Relaxed structures from a DFT study of In on Ga's site at the Ga core of the perfect 60° dislocation in GaP (F-43m)

They can include metastable forms and reference structures, such as a clean host or a free molecule. Learned potentials proposed many of the starting structures, and made any amorphous part.

The defect in the dipole's cell (Ga287InP288), relaxed in r2SCAN:
576
Lattice="18.2202 -18.9769 -0.8794 21.7806 18.9769 0.4988 0 0 15.4207" pbc="T T T"
P 23.849 -0.413 -0.227
P 22.107 -3.566 0.003
Ga 17.615 -2.767 -0.016
Ga 24.317 -2.758 0.01
P 20.063 -6.723 0.145
Ga 22.279 -5.935 0.125
P 15.467 -3.605 0.067
P 19.858 -16.209 0.193
Ga 15.509 -15.415 0.247
Ga 22.146 -15.412 0.192
P 22.3 -13.039 0.218
Ga 24.573 -12.279 0.235
Ga 17.868 -12.248 0.246
P 17.905 -9.887 0.246
P 24.621 -9.881 0.212
Ga 20.12 -9.089 0.204
P 26.877 -6.65 0.187
Ga 15.634 -5.951 0.202
Ga 29.13 -5.758 0.249
P 29.164 -3.293 0.166
P 15.652 -13.056 0.304
Ga 26.875 -9.076 0.251
P 10.66 -0.657 0.265
Ga 13.526 -9.115 0.36
P 13.469 -6.788 0.361
Ga 11.184 -2.926 0.386
P 11.329 -9.89 0.484
Ga 31.637 -2.633 0.496
Ga 9.106 -6.129 0.589
P 38.902 -0.419 0.64
P 6.883 -6.781 0.694
P 9.095 -3.842 0.708
P 32.255 -0.304 0.711
Ga 34.569 0.429 0.669
Ga 4.983 -2.747 0.843
P 35.066 2.763 0.808
Ga 33.121 6.776 0.926
P 5.521 -0.429 1.037
Ga 7.87 0.299 1.045
Ga 1.18 0.423 1.013
Ga 30.901 3.834 0.979
P 30.893 6.125 1.029
P 8.49 2.631 1.107
P 28.749 3.011 1.121
Ga 28.667 9.884 1.124
Ga 10.911 3.316 1.23
P 10.881 5.773 1.211
Ga 26.498 6.808 1.198
P 13.133 9.082 1.231
P 26.462 9.132 1.216
P 24.337 5.95 1.307
Ga 13.125 6.656 1.281
P 19.875 9.078 1.33
Ga 15.392 9.863 1.309
Ga 22.09 9.885 1.306
P 22.147 12.246 1.336
P 15.459 12.25 1.32
Ga 24.363 13.066 1.297
P 15.622 2.727 1.409
Ga 17.836 3.542 1.437
Ga 24.463 3.601 1.365
P 17.695 5.912 1.358
Ga 19.911 6.711 1.355
Ga 17.728 13.032 1.355
P 17.94 15.401 1.425
P 24.536 15.422 1.376
Ga 20.219 16.214 1.427
P 13.862 -0.511 1.494
P 22.314 2.752 1.451
Ga 16.01 0.369 1.591
P 20.525 -0.422 1.676
P 27.163 -0.335 1.699
Ga 22.693 0.406 1.66
P 18.752 -3.572 1.935
Ga 20.936 -2.77 1.9
P 25.57 -3.511 1.972
Ga 14.344 -2.809 1.976
Ga 27.827 -2.654 2.024
Ga 29.075 0.875 1.962
Ga 18.791 -15.405 2.128
Ga 21.195 -12.245 2.146
P 21.243 -9.874 2.133
Ga 23.483 -9.09 2.13
P 16.743 -6.741 2.13
P 23.446 -6.707 2.067
Ga 18.932 -5.932 2.064
Ga 25.682 -5.896 2.091
P 16.544 -16.23 2.163
P 18.954 -13.041 2.166
Ga 14.599 -12.238 2.246
P 27.997 -9.917 2.197
Ga 16.808 -9.093 2.178
P 30.266 -6.615 2.208
P 14.613 -9.898 2.273
Ga 12.371 -6.028 2.305
P 12.254 -3.71 2.292
Ga 10.227 -9.154 2.433
Ga 32.557 -5.888 2.352
P 32.721 -3.498 2.421
P 10.201 -6.85 2.49
Ga 35.071 -2.751 2.469
Ga 5.844 -5.965 2.645
P 35.578 -0.414 2.586
Ga 37.867 0.405 2.575
P 5.932 -3.629 2.745
Ga 8.144 -2.969 2.675
Ga 31.365 0.698 2.68
Ga 34.103 3.648 2.754
P 34.176 5.975 2.832
P 2.212 -0.398 2.935
P 31.9 2.97 2.865
P 8.762 -0.703 2.997
Ga 4.503 0.412 2.963
P 5.014 2.751 2.996
Ga 7.366 3.474 3.029
P 7.467 5.873 3.049
Ga 29.8 6.847 2.978
P 29.771 9.153 3.032
Ga 27.649 3.765 3.068
P 27.607 6.076 3.11
Ga 9.751 6.626 3.118
Ga 12.008 9.924 3.138
P 12.172 2.611 3.195
P 14.303 5.885 3.23
Ga 23.228 6.738 3.238
P 16.523 9.07 3.242
P 23.186 9.092 3.226
Ga 25.378 9.912 3.159
P 25.414 12.253 3.208
Ga 12.618 0.24 3.313
P 25.571 2.805 3.298
Ga 14.407 3.494 3.297
P 21.038 5.921 3.287
Ga 16.543 6.689 3.275
Ga 18.761 9.864 3.259
P 18.829 12.235 3.278
Ga 21.069 13.041 3.275
P 21.272 15.404 3.343
Ga 23.517 16.239 3.321
P 19.001 2.747 3.388
Ga 21.187 3.56 3.364
P 17.191 -0.426 3.565
P 23.85 -0.413 3.627
Ga 19.365 0.394 3.564
Ga 25.981 0.48 3.582
Ga 17.612 -2.767 3.839
P 15.465 -3.606 3.922
P 22.117 -3.564 3.854
Ga 24.333 -2.757 3.857
P 19.857 -16.209 4.048
Ga 22.146 -15.412 4.046
P 20.065 -6.722 3.999
P 26.879 -6.649 4.042
Ga 22.281 -5.933 3.978
P 29.165 -3.293 4.025
Ga 15.507 -15.416 4.103
P 22.3 -13.039 4.073
Ga 24.573 -12.278 4.09
Ga 17.867 -12.248 4.101
P 17.906 -9.887 4.101
P 24.622 -9.88 4.067
Ga 20.121 -9.088 4.058
Ga 26.876 -9.074 4.106
Ga 15.633 -5.952 4.057
Ga 29.132 -5.757 4.105
P 10.66 -0.656 4.12
P 15.652 -13.057 4.159
Ga 13.525 -9.117 4.215
P 13.467 -6.79 4.216
Ga 11.184 -2.925 4.242
P 11.328 -9.893 4.338
Ga 31.624 -2.631 4.324
Ga 9.105 -6.128 4.444
P 6.882 -6.778 4.549
P 38.898 -0.419 4.493
Ga 34.563 0.427 4.524
P 9.095 -3.841 4.563
P 32.249 -0.308 4.566
Ga 4.987 -2.748 4.699
P 35.063 2.761 4.662
Ga 30.905 3.816 4.822
Ga 33.12 6.772 4.78
P 5.523 -0.429 4.893
Ga 7.871 0.299 4.9
Ga 1.179 0.423 4.867
P 30.894 6.112 4.879
P 8.491 2.631 4.962
P 28.749 3.006 4.973
Ga 28.665 9.887 4.98
Ga 10.911 3.317 5.085
P 10.881 5.774 5.065
Ga 13.126 6.657 5.136
Ga 26.496 6.809 5.053
P 13.133 9.083 5.086
P 26.461 9.133 5.072
Ga 24.461 3.601 5.22
P 17.697 5.908 5.213
P 24.336 5.95 5.162
Ga 19.913 6.71 5.21
P 19.877 9.076 5.185
Ga 15.39 9.872 5.157
Ga 22.092 9.883 5.162
P 22.15 12.244 5.191
P 15.454 12.265 5.163
Ga 17.725 13.033 5.207
Ga 24.365 13.065 5.153
P 24.541 15.421 5.232
P 13.862 -0.512 5.35
P 15.622 2.726 5.264
P 22.313 2.752 5.306
Ga 17.837 3.539 5.292
P 17.926 15.403 5.269
Ga 20.212 16.214 5.276
Ga 16.01 0.369 5.447
P 20.524 -0.422 5.53
Ga 22.692 0.405 5.514
P 27.162 -0.338 5.555
Ga 20.936 -2.77 5.749
P 18.751 -3.573 5.786
P 25.568 -3.512 5.827
Ga 14.344 -2.81 5.831
Ga 29.074 0.871 5.818
P 23.445 -6.708 5.921
Ga 18.932 -5.932 5.918
Ga 25.681 -5.897 5.945
Ga 27.824 -2.656 5.88
P 16.543 -16.23 6.017
Ga 18.79 -15.405 5.983
P 18.954 -13.041 6.021
Ga 21.194 -12.246 6.001
P 21.242 -9.874 5.988
Ga 16.808 -9.093 6.033
Ga 23.482 -9.09 5.985
P 16.743 -6.741 5.985
Ga 14.599 -12.238 6.101
P 14.613 -9.899 6.128
P 27.997 -9.917 6.052
P 30.266 -6.616 6.063
P 12.254 -3.71 6.147
Ga 12.37 -6.028 6.16
Ga 32.557 -5.889 6.203
P 32.719 -3.499 6.241
Ga 10.226 -9.154 6.287
P 10.201 -6.851 6.345
Ga 35.07 -2.751 6.319
P 35.577 -0.415 6.439
Ga 37.866 0.404 6.428
Ga 5.843 -5.965 6.502
Ga 8.144 -2.97 6.531
Ga 31.364 0.696 6.538
P 5.933 -3.629 6.603
Ga 34.102 3.647 6.609
P 31.898 2.97 6.719
P 34.175 5.974 6.687
P 2.211 -0.398 6.788
Ga 4.503 0.412 6.817
Ga 29.8 6.846 6.825
P 8.762 -0.703 6.853
P 5.014 2.751 6.851
Ga 7.366 3.474 6.884
Ga 27.649 3.763 6.923
P 7.466 5.872 6.904
P 29.771 9.152 6.884
P 12.172 2.61 7.05
P 27.608 6.074 6.963
Ga 9.751 6.625 6.973
Ga 12.008 9.923 6.993
Ga 25.378 9.912 7.016
P 14.303 5.884 7.085
P 21.038 5.921 7.143
Ga 16.543 6.689 7.126
Ga 23.228 6.738 7.094
P 16.523 9.069 7.089
P 23.185 9.091 7.083
Ga 18.761 9.864 7.112
P 18.829 12.235 7.129
P 25.414 12.252 7.065
Ga 21.069 13.041 7.127
Ga 12.618 0.24 7.168
P 19.001 2.747 7.244
P 25.57 2.805 7.152
Ga 14.407 3.493 7.152
Ga 21.187 3.56 7.22
P 21.272 15.404 7.19
Ga 23.517 16.239 7.173
P 17.192 -0.426 7.42
Ga 19.365 0.393 7.42
Ga 25.978 0.481 7.435
P 23.847 -0.413 7.48
P 22.107 -3.567 7.704
Ga 17.615 -2.767 7.693
Ga 24.317 -2.759 7.703
Ga 22.278 -5.935 7.831
P 15.466 -3.606 7.777
P 19.857 -16.209 7.902
Ga 22.145 -15.413 7.901
P 22.3 -13.039 7.928
Ga 24.573 -12.28 7.945
P 24.62 -9.882 7.922
Ga 20.12 -9.089 7.913
P 20.062 -6.723 7.853
P 26.876 -6.652 7.896
Ga 15.634 -5.952 7.912
P 29.157 -3.296 7.88
Ga 15.508 -15.415 7.958
P 15.652 -13.056 8.014
Ga 17.867 -12.249 7.956
P 17.905 -9.888 7.956
Ga 26.875 -9.077 7.961
Ga 29.129 -5.76 7.959
P 10.661 -0.657 7.976
Ga 13.525 -9.116 8.07
P 13.468 -6.789 8.071
Ga 11.184 -2.926 8.097
P 11.328 -9.891 8.192
Ga 31.632 -2.636 8.152
Ga 9.106 -6.129 8.299
P 38.899 -0.419 8.346
P 6.883 -6.781 8.405
P 9.095 -3.842 8.419
P 32.253 -0.309 8.424
Ga 34.566 0.428 8.379
P 35.065 2.762 8.517
Ga 4.983 -2.748 8.555
Ga 33.12 6.774 8.634
P 5.521 -0.429 8.748
Ga 1.179 0.423 8.721
Ga 30.899 3.83 8.668
P 30.892 6.122 8.73
Ga 7.87 0.298 8.755
P 8.49 2.63 8.817
P 28.748 3.003 8.828
Ga 28.666 9.884 8.835
Ga 10.911 3.316 8.94
P 10.88 5.772 8.92
Ga 26.498 6.808 8.908
P 13.133 9.08 8.94
P 26.462 9.131 8.928
P 24.337 5.95 9.018
Ga 13.125 6.655 8.99
P 19.875 9.078 9.041
Ga 15.392 9.861 9.005
Ga 22.09 9.885 9.017
P 15.459 12.247 9.004
P 22.147 12.246 9.047
Ga 24.363 13.066 9.008
P 15.622 2.727 9.119
Ga 17.836 3.541 9.148
Ga 24.462 3.6 9.075
P 17.695 5.912 9.069
Ga 19.911 6.711 9.066
Ga 17.727 13.031 9.059
P 17.938 15.401 9.112
P 24.536 15.422 9.087
Ga 20.219 16.213 9.125
P 13.862 -0.512 9.205
P 22.314 2.752 9.162
Ga 16.011 0.369 9.302
P 20.525 -0.422 9.386
P 27.157 -0.334 9.407
Ga 22.692 0.405 9.369
P 18.753 -3.572 9.643
Ga 20.938 -2.77 9.606
P 25.537 -3.52 9.67
Ga 14.345 -2.81 9.686
Ga 27.773 -2.663 9.707
Ga 29.077 0.868 9.678
Ga 18.791 -15.406 9.838
P 21.24 -9.876 9.843
Ga 23.479 -9.095 9.839
P 16.743 -6.74 9.84
P 23.438 -6.713 9.775
Ga 18.933 -5.932 9.773
Ga 25.672 -5.905 9.796
P 16.544 -16.23 9.873
P 18.953 -13.042 9.876
Ga 21.194 -12.247 9.856
P 27.995 -9.921 9.907
Ga 16.809 -9.091 9.888
P 30.265 -6.62 9.916
Ga 14.601 -12.234 9.955
P 14.614 -9.896 9.983
Ga 12.371 -6.028 10.015
Ga 32.567 -5.912 10.041
P 12.255 -3.71 10.003
P 32.77 -3.542 10.019
Ga 10.227 -9.155 10.143
P 10.201 -6.851 10.2
Ga 35.088 -2.755 10.162
P 35.581 -0.414 10.295
Ga 37.868 0.403 10.283
Ga 5.843 -5.966 10.356
Ga 8.143 -2.97 10.386
Ga 31.374 0.728 10.386
P 5.932 -3.629 10.457
Ga 34.106 3.654 10.461
P 34.178 5.98 10.541
P 2.209 -0.399 10.643
P 31.899 2.997 10.563
P 8.762 -0.704 10.708
Ga 4.501 0.412 10.673
P 5.013 2.751 10.706
Ga 7.365 3.473 10.739
Ga 29.802 6.844 10.684
P 29.772 9.15 10.74
Ga 27.651 3.763 10.776
P 7.465 5.871 10.759
P 27.609 6.073 10.819
Ga 9.75 6.623 10.828
Ga 12.007 9.92 10.847
P 12.171 2.611 10.905
P 14.303 5.886 10.941
Ga 23.228 6.738 10.949
P 16.519 9.076 10.948
P 23.185 9.092 10.937
Ga 25.378 9.912 10.87
P 25.413 12.253 10.92
Ga 12.618 0.24 11.023
P 25.572 2.805 11.009
Ga 14.407 3.494 11.007
P 21.038 5.922 10.998
Ga 16.542 6.694 10.983
Ga 18.759 9.867 10.968
P 18.825 12.238 10.987
Ga 21.066 13.043 10.984
P 21.264 15.406 11.049
Ga 23.512 16.239 11.03
P 19.001 2.748 11.099
Ga 21.187 3.56 11.075
P 17.192 -0.426 11.276
P 23.847 -0.414 11.338
Ga 19.365 0.394 11.275
Ga 25.978 0.48 11.292
Ga 17.615 -2.767 11.549
P 15.467 -3.605 11.633
P 22.11 -3.566 11.564
Ga 24.321 -2.758 11.566
P 20.063 -6.722 11.709
Ga 22.279 -5.935 11.689
P 29.011 -3.346 11.716
P 19.856 -16.21 11.758
Ga 15.515 -15.407 11.814
Ga 22.144 -15.414 11.757
P 22.297 -13.042 11.783
Ga 24.569 -12.285 11.8
Ga 17.87 -12.246 11.811
P 17.906 -9.885 11.811
P 24.614 -9.89 11.778
Ga 20.121 -9.088 11.769
Ga 26.866 -9.09 11.816
P 26.856 -6.672 11.751
Ga 15.634 -5.952 11.768
Ga 29.1 -5.795 11.81
P 10.66 -0.657 11.831
P 15.655 -13.05 11.87
Ga 13.526 -9.116 11.925
P 13.468 -6.789 11.927
P 11.329 -9.892 12.048
Ga 11.184 -2.926 11.952
In 31.538 -2.637 12.032
Ga 9.106 -6.129 12.154
P 38.897 -0.419 12.203
Ga 34.593 0.456 12.239
P 6.883 -6.781 12.26
P 9.095 -3.842 12.274
P 32.286 -0.193 12.297
Ga 4.983 -2.748 12.409
P 35.074 2.782 12.373
Ga 30.904 3.822 12.531
Ga 33.121 6.773 12.49
P 5.521 -0.429 12.602
Ga 7.869 0.299 12.61
Ga 1.177 0.422 12.577
P 30.894 6.117 12.589
P 8.49 2.631 12.672
P 28.75 3.004 12.683
Ga 28.667 9.884 12.69
Ga 10.911 3.317 12.795
P 10.881 5.773 12.776
Ga 13.125 6.657 12.846
Ga 26.498 6.808 12.763
P 13.132 9.083 12.796
P 26.462 9.132 12.782
Ga 24.463 3.601 12.931
P 17.695 5.912 12.924
P 24.337 5.95 12.873
Ga 19.911 6.712 12.921
P 19.874 9.078 12.896
Ga 15.389 9.874 12.868
Ga 22.09 9.885 12.872
P 22.147 12.247 12.902
P 15.451 12.268 12.873
Ga 17.723 13.035 12.917
Ga 24.363 13.066 12.863
P 24.536 15.422 12.942
P 15.622 2.727 12.975
P 22.314 2.752 13.017
Ga 17.836 3.542 13.003
P 17.921 15.404 12.979
Ga 20.208 16.214 12.986
P 13.862 -0.511 13.06
P 20.525 -0.422 13.242
Ga 16.011 0.369 13.157
Ga 22.692 0.405 13.226
P 27.163 -0.336 13.265
P 18.753 -3.572 13.499
P 25.538 -3.518 13.547
Ga 14.345 -2.809 13.542
Ga 20.938 -2.77 13.464
Ga 29.077 0.871 13.533
P 23.44 -6.712 13.633
Ga 18.933 -5.932 13.629
Ga 27.776 -2.662 13.609
P 16.546 -16.23 13.728
Ga 18.792 -15.406 13.694
P 18.954 -13.041 13.732
Ga 21.194 -12.247 13.712
P 21.24 -9.875 13.699
Ga 16.809 -9.091 13.744
Ga 23.48 -9.094 13.696
P 16.744 -6.74 13.696
Ga 25.674 -5.903 13.659
Ga 14.601 -12.234 13.812
P 14.614 -9.896 13.839
P 27.996 -9.919 13.762
P 30.265 -6.614 13.773
Ga 12.371 -6.028 13.871
Ga 32.567 -5.906 13.933
P 12.255 -3.71 13.858
Ga 10.227 -9.155 13.998
Ga 35.091 -2.752 14.049
P 10.201 -6.851 14.055
P 32.774 -3.533 14.061
Ga 37.871 0.404 14.143
Ga 5.843 -5.966 14.211
Ga 8.143 -2.97 14.241
P 35.587 -0.412 14.154
P 5.932 -3.629 14.312
Ga 31.367 0.737 14.268
Ga 34.105 3.654 14.323
P 31.895 3 14.443
P 34.177 5.98 14.399
P 2.209 -0.398 14.499
Ga 4.502 0.412 14.528
Ga 29.802 6.843 14.54
P 8.762 -0.704 14.563
P 5.013 2.751 14.562
Ga 7.365 3.473 14.595
Ga 27.652 3.764 14.632
P 7.466 5.871 14.615
P 29.772 9.15 14.596
P 27.609 6.074 14.674
Ga 9.751 6.624 14.684
Ga 12.008 9.924 14.704
Ga 25.378 9.913 14.725
P 12.171 2.611 14.76
P 14.303 5.886 14.796
Ga 16.542 6.694 14.838
Ga 23.229 6.738 14.804
P 16.52 9.076 14.804
P 23.185 9.092 14.792
Ga 18.759 9.867 14.824
P 18.825 12.238 14.842
P 25.413 12.253 14.774
Ga 21.066 13.043 14.839
Ga 12.618 0.24 14.878
P 25.572 2.806 14.864
Ga 14.407 3.494 14.862
Ga 21.187 3.561 14.93
P 21.038 5.922 14.853
P 21.264 15.406 14.904
Ga 23.512 16.24 14.884
P 19.001 2.748 14.954
P 17.192 -0.426 15.131
Ga 19.365 0.394 15.131
Ga 25.98 0.481 15.148
